GW (G₀W₀@PBEsol) run on Au1 F2 Na1 (R3̄m) finished: calculated E_gap = 3.04 eV